First-principles data

Al1 F6 Sc1 (R-3) was studied in r²SCAN, where its volume per atom equals 13 Å³/atom.
Within GGA-PBEsol, Ag1 La1 Zn2 (R-3m) is found to have a c13 of 55.22 GPa, a c33 of 63.18 GPa, a c44 of 23.19 GPa, an isotropically averaged Drude plasma energy of 4.553 eV, an ab-plane unscreened plasma frequency of 5.042 eV and a c-axis Drude plasma frequency of 3.367 eV.
Ag1 Cu8 (I4/mmm) was studied in EAM (force field), where its c44 equals 49.46 GPa, its Poisson's ratio (Hill) equals 0.405, its longitudinal wave velocity of the polycrystalline aggregate equals 4.014 km s⁻¹, its polycrystalline shear wave velocity equals 1.605 km s⁻¹ and its Debye temperature from elastic constants equals 232.9 K.
Al6 Ir1 Ni1 Rh4 (I4/mmm) was studied in HSE06, where its lowest optical phonon frequency at Γ (imaginary shown as negative) equals 108.8 cm⁻¹.
Ag1 Mg3 Zn2 (Amm2) was studied in HISS, where its density of states N(E) averaged over approximately EF ± 0.4 eV equals 0.216 states/eV per atom and its highest Γ-point phonon frequency of the simulation cell equals 288.2 cm⁻¹.
Within PBEsol+D3(BJ), NaBeAs (P-6m2) (remark: without LO-TO splitting) is found to have a top zone-centre optical mode of 616 cm⁻¹.
Within r²SCAN, NbNi2Si3 (P-4m2) is found to have a density of states N(E) averaged over approximately EF ± 0.2 eV of 0.479 states/eV per atom.
C4 Cr1 Nb3 (Pm-3m) (ε_biax = +2% in the (001) plane) was studied in PET-OMat-S (machine-learned potential) (remark: without LO-TO splitting), where its top zone-centre optical mode equals 580 cm⁻¹.
Within r²SCAN, ordered Ti0.5Zr0.5TaGe (I4mm) (remark: without LO-TO splitting) is found to have a top zone-centre optical mode of 259 cm⁻¹.
Ag2 Ge1 Hg1 Se2 Te2 (C2) was studied in MACE-MPA-0 (machine-learned potential), where its Debye temperature from elastic constants equals 144.1 K.
Within HSE06, ordered Na0.5Li0.5SnBr3 (R3) is found to have a volume per atom of 33 Å³/atom.
Within r²SCAN-L, L12 Ni3Ge (-0.8% uniaxial deformation along [111]) is found to have a density of states N(E) averaged over approximately EF ± 0.2 eV of 0.614 states/eV per atom, an average Fermi velocity of 1.436 10⁵ m/s, an E(ε) − E(0) of 0.736 meV per atom and a uniaxial stress (tension positive) of -2.272 GPa.